{"compound": "B1 ZrN (001)–FCC Cu (111) contact", "system": "stacking listed from the bottom, 8:15 coincidence supercell, up to 1.3% strain, close-packed rows aligned", "method": "DFT (r2SCAN)", "remark": "an idealized interface", "interlayer spacing (between the lower ZrN and the upper Cu) [Å]": 2.66, "closest N–Cu contact between the ZrN below and the copper above [Å]": 2.23, "closest Zr–Cu contact between the ZrN below and the copper above [Å]": 2.75}
{"compound": "rutile GeO2", "space_group": "P42/mnm", "system": "Zn on Ge's site", "method": "DFT (r2SCAN)", "unpaired-spin count for q = -1": 1, "unpaired-spin count for q = -2": 0.0}
{"compound": "amorphous In-Ga-O with In:Ga = 2:1", "system": "O atom (bonded to 1 In and 2 Ga at 1.81 to 2.19 Å), no defects, quench #1", "method": "HSE06 on r2SCAN geometries", "remark": "such values missed their lab check; a learned potential made the glass; the sign means little, as η is near 1", "nuclear quadrupole coupling constant C_Q of ¹⁷O [MHz]": -4.00}
{"compound": "m-HfO2(-111) surface with mixed hydroxylation, 2.3 bridging and 2.3 terminal OH per nm²", "system": "reaction O-H* + HfCp(NMe2)3 → O-Hf(C5H5)(NMe2)2* + HNMe2 (first ligand exchange), slab model with a 1.31 nm² lateral cell", "method": "r2SCAN+rVV10", "R(H-N) in the transition-state geometry, new bond [Å]": 1.43, "R(Hf-O) in the transition-state geometry, new bond [Å]": 2.87, "transition-state interatomic distance of the O–H bond broken in the reaction [Å]": 1.12, "transition-state interatomic distance of the Hf–N bond broken in the reaction [Å]": 2.23, "lower bound on the imaginary mode frequency at the first-order saddle point [1/cm]": 331}
{"compound": "one Sb-for-Si substitution 4.5 Å deep in CoSi2(111) with Si termination", "method": "rev-vdW-DF2", "remark": "this method missed its lab check on pure metals; the thin clean slab is slightly more stable with its upper planes slid", "substitution energy of Sb for Si (Sb referenced to gas-phase SbH3 minus 3/2 H2, Si to solid Si) [eV]": 0.25, "ΔE_seg (this site minus the equivalent site at 6.1 Å depth) [eV]": 0.01}
{"compound": "bare ruthenium(0001)", "system": "reaction HfCpCl3 → Hf(C5H5)Cl2* + Cl* (HfCpCl3 = trichloro(cyclopentadienyl)hafnium) at a full inhibitor layer of acetic acid (bound by AcOH → C2H3O2* + ½ H2; 7.6 per nm²), cell footprint 1.57 nm², gas pressure set to 10 Pa", "method": "transition-state theory on optB88-vdW//r2SCAN+rVV10", "remark": "not checked against measurements; from a constrained structure, not a true saddle; the final products' energy is unknown; the inhibitors move aside, over an unknown barrier; with estimated vibrations", "log10 of the net rate per site in s⁻¹ at 150 °C, ignoring competing reactions": -60.6, "log10 of the net rate per site in s⁻¹ at 250 °C, ignoring competing reactions": -49.5, "log10 of the net rate per site in s⁻¹ at 350 °C, ignoring competing reactions": -41.8}
{"compound": "amorphous SiN:H containing 20 at.% hydrogen (modeled as Si44N62H26)", "system": "reaction Si-N + HF → Si-F + H-N of one molecule with one Si-N bond, one bond selected for low product energy, r = 1.86 Å, CN(attacked Si) = 4 N, CN(leaving N) = 3 Si, angles to the bond at the leaving atom 120° and 128°", "method": "rev-vdW-DF2 on r2SCAN+rVV10 geometries", "remark": "not checked against measurements; the glass is a bond-switching model", "ΔE(free molecule + empty glass → pre-reaction complex) [eV]": 0.18}
{"compound": "dissociative electron capture by gaseous TaOCl2 to give TaOCl⁻ and atomic chlorine", "method": "r2SCAN-D4//ωB97X-D3(BJ)", "remark": "not checked against measurements", "thermochemical threshold at 0 K [eV]": 3.58}